Computed values

LAK predicts that the (11-20) GaAl2As2P surface (P3m1) (7.9 Å film) (remark: doubtful: it includes the strain energy of another functional's geometry) has a surface energy per unit area of 0.9 J/m².
DFT-PBEsol predicts that the (11-20) ordered Ga0.5Al0.5P surface (P3m1) (9.6 Å film) has a surface energy per unit area of 0.8 J/m².
DFT-r2SCAN gives the (1 0 0) facet of MoIrCuAl6 intermetallic (I4mm) (6.0 Å film) a surface energy per unit area of 1.5 J/m².
DFT-PBEsol predicts that the (11-20) facet of indium aluminum antimonide In2AlSb3 (P3m1) (9.1 Å film) has a surface energy per unit area of 0.5 J/m².